DFT results

According to r2SCAN meta-GGA, ruthenium [Fm-3m, no. 225] (under (111)[1-10] shear, all other stress components relaxed) (remark: past the first instability in r2SCAN) has a normal strain εn across the shear plane at γ = 10.5% of 0.5 %, a normal strain εn across the shear plane at γ = 14% of 0.9 %, a normal strain εn across the shear plane at γ = 17.5% of 1.4 %, a normal strain εn across the shear plane at γ = 21% of 2.0 % and a normal strain εn across the shear plane at γ = 24.5% of 2.6 %.
According to r2SCAN meta-GGA, niobium nitride [Fm-3m, no. 225] ((110)[1-10] shear with a fixed superimposed hydrostatic pressure of 4 GPa, other stresses relaxed to their hydrostatic values, stress and strain in excess of the hydrostatic preload) (remark: in r2SCAN the structure is unstable, or nearly so, even before it's strained) has a normal strain εn across the shear plane at γ = 1.4% of 0.0 %, a normal strain εn across the shear plane at γ = 3.5% of 0.3 %, a normal strain εn across the shear plane at γ = 7% of 1.3 %, a normal strain εn across the shear plane at γ = 10.5% of 2.8 %, a normal strain εn across the shear plane at γ = 14% of 4.8 % and a normal strain εn across the shear plane at γ = 17.5% of 7.5 %.
According to r2SCAN meta-GGA, sodium chloride [Fm-3m, no. 225] (under (111)[11-2] shear, all other stress components relaxed) (remark: past the first instability in r2SCAN) has a normal strain εn across the shear plane at γ = 28% of 7.2 %, a normal strain εn across the shear plane at γ = 31.5% of 8.7 %, a normal strain εn across the shear plane at γ = 35% of 10.2 %, a normal strain εn across the shear plane at γ = 38.5% of 11.8 %, a normal strain εn across the shear plane at γ = 42% of 13.5 % and a normal strain εn across the shear plane at γ = 45.5% of 15.3 %.
According to r2SCAN meta-GGA, GaSb [F-43m] (in shear on (111) along [-1-12], other stresses relaxed) has a normal strain εn across the shear plane at γ = 21% of 1.7 %, a normal strain εn across the shear plane at γ = 24.5% of 2.2 %, a normal strain εn across the shear plane at γ = 26.8% of 2.4 %, a normal strain εn across the shear plane at γ = 28% of 2.5 %, a normal strain εn across the shear plane at γ = 29.8% of 2.5 % and a normal strain εn across the shear plane at γ = 31.5% of 2.4 %.
At the r2SCAN meta-GGA level, tantalum carbide [Fm-3m, no. 225] (under (001)[110] shear, all other stress components relaxed) shows a normal strain εn across the shear plane at γ = 1.4% of 0.0 %, a normal strain εn across the shear plane at γ = 3.5% of 0.0 %, a normal strain εn across the shear plane at γ = 7% of 0.1 %, a normal strain εn across the shear plane at γ = 10.5% of 0.3 %, a normal strain εn across the shear plane at γ = 14% of 0.6 % and a normal strain εn across the shear plane at γ = 17.5% of 1.0 %.
According to r2SCAN meta-GGA, aluminum nitride [F-43m, no. 216] (under (111)[1-10] shear, all other stress components relaxed) has a normal strain εn across the shear plane at γ = 21% of -0.8 %, a normal strain εn across the shear plane at γ = 24.5% of -1.2 %, a normal strain εn across the shear plane at γ = 28% of -1.6 %, a normal strain εn across the shear plane at γ = 30.2% of -1.9 %, a normal strain εn across the shear plane at γ = 31.5% of -2.0 % and a normal strain εn across the shear plane at γ = 33.2% of -2.2 %.
At the r2SCAN meta-GGA level, cadmium telluride [F-43m, no. 216] ((111) biaxial tension, equal in-plane strains, zero out-of-plane normal stress) shows a strain along the plane normal under 12% biaxial strain of -7.9 % and a strain along the plane normal under 14% biaxial strain of -8.8 %.
According to r2SCAN meta-GGA, aluminum phosphide [F-43m, no. 216] (under (111)[-1-12] shear, all other stress components relaxed) has a normal strain εn across the shear plane at γ = 21% of 1.2 % and a normal strain εn across the shear plane at γ = 24.5% of 1.8 %.